Calculated properties

oxygen vacancy in amorphous In–Ga–Zn–O (In:Ga:Zn = 3:2:1), site average by DD-PBE0 + transition-state theory with r2SCAN prefactors (remark: a learned potential made the glass; not checked against measurements; only 15 of 32 sites gave a value; in r2SCAN it would probably ionise first at most sites; a larger cell would probably lower r2SCAN's barrier at most sites) → order of magnitude (log10) of the per-second rate of the vacancy's lowest-barrier move at 100 °C, charge state 0 -6.6, order of magnitude (log10) of the per-second rate of the vacancy's lowest-barrier move at 250 °C, charge state 0 -0.8, order of magnitude (log10) of the per-second rate of the vacancy's lowest-barrier move at 400 °C, charge state 0 2.4
interstitial Cl in amorphous InGaZnO4 of low density (5.24 g/cm³), mean over sites by DD-PBE0 + transition-state theory with r2SCAN prefactors (remark: a learned potential made the glass; not checked against measurements; a lower hop is often missed; one hop doesn't show how mobile it is; leaves out hops that are too fast for the theory, which lowers the mean) → log10(rate/s⁻¹) of the lowest-barrier Cl hop to a new site, q = -1, T = 100 °C 2.6, log10(rate/s⁻¹) of the lowest-barrier Cl hop to a new site, q = -1, T = 250 °C 5.5, log10(rate/s⁻¹) of the lowest-barrier Cl hop to a new site, q = -1, T = 400 °C 7.1
interstitial Cl in amorphous In-Ga-Zn oxide (In:Ga:Zn = 4:1:1), mean over sites by r2SCAN + transition-state theory (remark: a learned potential made the glass; not checked against measurements; a lower hop is often missed; one hop doesn't show how mobile it is) → log10(rate/s⁻¹) of the lowest-barrier Cl hop to a new site, q = -1, T = 100 °C -8.8, log10(rate/s⁻¹) of the lowest-barrier Cl hop to a new site, q = -1, T = 250 °C -2.4, log10(rate/s⁻¹) of the lowest-barrier Cl hop to a new site, q = -1, T = 400 °C 1.1
an O vacancy in amorphous In-Sc oxide (In:Sc = 5:1), mean over sites by HSE06 + transition-state theory with r2SCAN prefactors (remark: a learned potential made the glass; not checked against measurements) → order of magnitude (log10) of the per-second rate of the vacancy's lowest-barrier move at 100 °C, charge state +2 4.7, order of magnitude (log10) of the per-second rate of the vacancy's lowest-barrier move at 250 °C, charge state +2 7.1, order of magnitude (log10) of the per-second rate of the vacancy's lowest-barrier move at 400 °C, charge state +2 8.4
O interstitial in amorphous Ga-Zn-O (Ga:Zn = 1:1), site average by DD-PBE0 + transition-state theory with r2SCAN prefactors (remark: a learned potential made the glass; not checked against measurements; a lower hop is often missed; leaves out hops that are too fast for the theory, which lowers the mean) → lg of the lowest-barrier migration-hop rate of the surplus oxide ion in s⁻¹, charge -2, at 100 °C 0.5, lg of the lowest-barrier migration-hop rate of the surplus oxide ion in s⁻¹, charge -2, at 250 °C 4.0, lg of the lowest-barrier migration-hop rate of the surplus oxide ion in s⁻¹, charge -2, at 400 °C 6.0
H interstitial in amorphous In-Si-O (In:Si = 5:1), site average by r2SCAN + transition-state theory (remark: a learned potential made the glass; not checked against measurements; in r2SCAN it would probably ionise first at some sites) → lg(k/s⁻¹) for the lowest-barrier H jump from metal to metal at 100 °C in charge state -1 2.5, lg(k/s⁻¹) for the lowest-barrier H jump from metal to metal at 250 °C in charge state -1 5.5, lg(k/s⁻¹) for the lowest-barrier H jump from metal to metal at 400 °C in charge state -1 7.1
interstitial O2 molecule in amorphous In-Ga-Zn oxide (In:Ga:Zn = 2:1:2), averaged over sites bordering voids by HSE06 + transition-state theory with r2SCAN prefactors (remark: a learned potential made the glass; not checked against measurements; it may sooner change its charge at most sites; a lower hop is often missed; one hop doesn't show how mobile it is) → log10 of the lowest-barrier hop rate per second for O2 migration, charge 0, at 100 °C -6.3, log10 of the lowest-barrier hop rate per second for O2 migration, charge 0, at 250 °C -1.1, log10 of the lowest-barrier hop rate per second for O2 migration, charge 0, at 400 °C 1.8
an O vacancy holding one H in amorphous In-Sn oxide (In:Sn = 9:1), mean over sites by HISS + transition-state theory with r2SCAN prefactors (remark: a learned potential made the glass; not checked against measurements; in r2SCAN it would probably ionise first at most sites) → lg(k/s⁻¹) for the lowest-barrier H jump from metal to metal at 100 °C in charge state +1 -7.3, lg(k/s⁻¹) for the lowest-barrier H jump from metal to metal at 250 °C in charge state +1 -1.5, lg(k/s⁻¹) for the lowest-barrier H jump from metal to metal at 400 °C in charge state +1 1.8
interstitial H2 molecule in amorphous In-Ga-Zn oxide (In:Ga:Zn = 1:1:2), averaged over sites bordering voids by DD-PBE0 + transition-state theory with r2SCAN prefactors (remark: a learned potential made the glass; not checked against measurements) → log10 of the lowest-barrier hop rate per second for H2 migration, charge 0, at 100 °C -0.1
H interstitial in amorphous Sn-Zn-O (Sn:Zn = 1:2), site average by HSE06 + transition-state theory with r2SCAN prefactors (remark: a learned potential made the glass; not checked against measurements; only 6 of 18 sites gave a value; in r2SCAN it would probably ionise first at some sites) → log10 of the hop rate (s⁻¹) for the lowest-barrier jump of metal-bound H to form a hydroxyl, charge state -1, 100 °C 3.1, log10 of the hop rate (s⁻¹) for the lowest-barrier jump of metal-bound H to form a hydroxyl, charge state -1, 250 °C 6.0, log10 of the hop rate (s⁻¹) for the lowest-barrier jump of metal-bound H to form a hydroxyl, charge state -1, 400 °C 7.7
O interstitial in amorphous In-Ga-Zn-O (In:Ga:Zn = 5:1:3), site average by HSE06 (relaxed in HSE06) + transition-state theory with r2SCAN prefactors (remark: a learned potential made the glass; not checked against measurements; it may sooner change its charge at most sites; a lower hop is often missed) → log₁₀(k/s⁻¹) for lowest-barrier transfer of the O–O bond to a new O pair, q = 0, 100 °C -6.3, log₁₀(k/s⁻¹) for lowest-barrier transfer of the O–O bond to a new O pair, q = 0, 250 °C -0.8, log₁₀(k/s⁻¹) for lowest-barrier transfer of the O–O bond to a new O pair, q = 0, 400 °C 2.3
oxygen vacancy in amorphous In–Sn–Zn–O (In:Sn:Zn = 4:1:1), site average by r2SCAN + transition-state theory (remark: a learned potential made the glass; not checked against measurements; leaves out hops that are too fast for the theory, which lowers the mean) → order of magnitude (log10) of the per-second rate of the vacancy's lowest-barrier move at 100 °C, charge state +2 4.1, order of magnitude (log10) of the per-second rate of the vacancy's lowest-barrier move at 250 °C, charge state +2 6.7, order of magnitude (log10) of the per-second rate of the vacancy's lowest-barrier move at 400 °C, charge state +2 8.1
substitutional F on the O site in amorphous In-Ga-O (In:Ga = 1:2), site average by HSE06 + transition-state theory with r2SCAN prefactors (remark: a learned potential made the glass; not checked against measurements; a lower hop is often missed; one hop doesn't show how mobile it is) → log10(rate/s⁻¹) of the lowest-barrier F hop to a new site, q = +1, T = 100 °C -10.2, log10(rate/s⁻¹) of the lowest-barrier F hop to a new site, q = +1, T = 250 °C -3.5, log10(rate/s⁻¹) of the lowest-barrier F hop to a new site, q = +1, T = 400 °C 0.2
F interstitial in amorphous In-Ga-Zn-O (In:Ga:Zn = 1:3:2), site average by DD-PBE0 + transition-state theory with r2SCAN prefactors (remark: a learned potential made the glass; not checked against measurements; a lower hop is often missed; one hop doesn't show how mobile it is) → log10(rate/s⁻¹) of the lowest-barrier F hop to a new site, q = -1, T = 100 °C -2.7, log10(rate/s⁻¹) of the lowest-barrier F hop to a new site, q = -1, T = 250 °C 1.8, log10(rate/s⁻¹) of the lowest-barrier F hop to a new site, q = -1, T = 400 °C 4.3
Cl interstitial in amorphous In-Ga-Zn-O (In:Ga:Zn = 2:1:1), site average by r2SCAN + transition-state theory (remark: a learned potential made the glass; not checked against measurements; a lower hop is often missed; one hop doesn't show how mobile it is) → log10(rate/s⁻¹) of the lowest-barrier Cl hop to a new site, q = -1, T = 100 °C -8.0, log10(rate/s⁻¹) of the lowest-barrier Cl hop to a new site, q = -1, T = 250 °C -1.9, log10(rate/s⁻¹) of the lowest-barrier Cl hop to a new site, q = -1, T = 400 °C 1.6
interstitial O in amorphous Ga-Zn oxide (Ga:Zn = 1:5), mean over sites by r2SCAN + transition-state theory (remark: a learned potential made the glass; not checked against measurements; it may sooner change its charge at most sites; a lower hop is often missed) → log₁₀(k/s⁻¹) for lowest-barrier transfer of the O–O bond to a new O pair, q = 0, 100 °C -0.6, log₁₀(k/s⁻¹) for lowest-barrier transfer of the O–O bond to a new O pair, q = 0, 250 °C 3.4, log₁₀(k/s⁻¹) for lowest-barrier transfer of the O–O bond to a new O pair, q = 0, 400 °C 5.6
single Cl-for-O substitution in an amorphous oxide with cation composition In:Ga:Zn = 5:1:6, site average by HISS + transition-state theory with r2SCAN prefactors (remark: a learned potential made the glass; not checked against measurements; a lower hop is often missed; one hop doesn't show how mobile it is) → log10(rate/s⁻¹) of the lowest-barrier Cl hop to a new site, q = +1, T = 100 °C -8.0, log10(rate/s⁻¹) of the lowest-barrier Cl hop to a new site, q = +1, T = 250 °C -2.0, log10(rate/s⁻¹) of the lowest-barrier Cl hop to a new site, q = +1, T = 400 °C 1.4
O vacancy filled by one H in amorphous In-Sn-Zn oxide, In:Sn:Zn atomic ratio 1:1:1, site average by HSE06 (relaxed in HSE06) + transition-state theory with r2SCAN prefactors (remark: a learned potential made the glass; not checked against measurements; in r2SCAN it would probably ionise first at some sites) → lg(k/s⁻¹) for the lowest-barrier H jump from metal to metal at 100 °C in charge state +1 -13.8, lg(k/s⁻¹) for the lowest-barrier H jump from metal to metal at 250 °C in charge state +1 -6.0, lg(k/s⁻¹) for the lowest-barrier H jump from metal to metal at 400 °C in charge state +1 -1.7
interstitial F in amorphous In-Ga-Zn oxide (In:Ga:Zn = 2:3:1), mean over sites by HSE06 + transition-state theory with r2SCAN prefactors (remark: a learned potential made the glass; not checked against measurements; a lower hop is often missed; one hop doesn't show how mobile it is) → log10(rate/s⁻¹) of the lowest-barrier F hop to a new site, q = -1, T = 100 °C -2.0, log10(rate/s⁻¹) of the lowest-barrier F hop to a new site, q = -1, T = 250 °C 2.3, log10(rate/s⁻¹) of the lowest-barrier F hop to a new site, q = -1, T = 400 °C 4.6
H interstitial in amorphous In-Ga-Sn-O (In:Ga:Sn = 1:1:1), site average by DD-PBE0 + transition-state theory with r2SCAN prefactors (remark: a learned potential made the glass; not checked against measurements; in r2SCAN it would probably ionise first at some sites) → lg(k/s⁻¹) for the lowest-barrier H jump from metal to metal at 100 °C in charge state -1 4.0, lg(k/s⁻¹) for the lowest-barrier H jump from metal to metal at 250 °C in charge state -1 6.7, lg(k/s⁻¹) for the lowest-barrier H jump from metal to metal at 400 °C in charge state -1 8.2
H interstitial in amorphous In-Ge-O (In:Ge = 5:1), site average by DD-PBE0 + transition-state theory with r2SCAN prefactors (remark: a learned potential made the glass; not checked against measurements) → log₁₀ Γ (Γ in s⁻¹), minimum-barrier O-to-O proton hop, charge +1, T = 100 °C 5.5, log₁₀ Γ (Γ in s⁻¹), minimum-barrier O-to-O proton hop, charge +1, T = 250 °C 7.5
substitutional Cl on the O site in amorphous In-Zn-O (In:Zn = 1:3), site average by HISS + transition-state theory with r2SCAN prefactors (remark: a learned potential made the glass; not checked against measurements; a lower hop is often missed; one hop doesn't show how mobile it is) → log10(rate/s⁻¹) of the lowest-barrier Cl hop to a new site, q = +1, T = 100 °C -14.6, log10(rate/s⁻¹) of the lowest-barrier Cl hop to a new site, q = +1, T = 250 °C -6.7, log10(rate/s⁻¹) of the lowest-barrier Cl hop to a new site, q = +1, T = 400 °C -2.3
interstitial O in amorphous In-Zn oxide (In:Zn = 1:5), mean over sites by r2SCAN + transition-state theory (remark: a learned potential made the glass; not checked against measurements; it may sooner change its charge at most sites; a lower hop is often missed) → lg of the lowest-barrier migration-hop rate of the surplus oxide ion in s⁻¹, charge -2, at 100 °C -2.3, lg of the lowest-barrier migration-hop rate of the surplus oxide ion in s⁻¹, charge -2, at 250 °C 2.1, lg of the lowest-barrier migration-hop rate of the surplus oxide ion in s⁻¹, charge -2, at 400 °C 4.5
interstitial H in amorphous In-Zn oxide (In:Zn = 5:1), mean over sites by HSE06 + transition-state theory with r2SCAN prefactors (remark: a learned potential made the glass; not checked against measurements; in r2SCAN it would probably ionise first at most sites; a larger cell would probably lower r2SCAN's barrier at some sites) → lg(k/s⁻¹) for the lowest-barrier H jump from metal to metal at 100 °C in charge state -1 1.5
interstitial H in amorphous In-Y oxide (In:Y = 5:1), mean over sites by r2SCAN + transition-state theory (remark: a learned potential made the glass; not checked against measurements; leaves out hops that are too fast for the theory, which lowers the mean) → log₁₀ Γ (Γ in s⁻¹), minimum-barrier O-to-O proton hop, charge +1, T = 400 °C 8.2
interstitial H in amorphous In-Ga oxide (In:Ga = 1:1), mean over sites by HISS + transition-state theory with r2SCAN prefactors (remark: a learned potential made the glass; not checked against measurements; leaves out hops that are too fast for the theory, which lowers the mean) → log₁₀ Γ (Γ in s⁻¹), minimum-barrier O-to-O proton hop, charge +1, T = 400 °C 7.4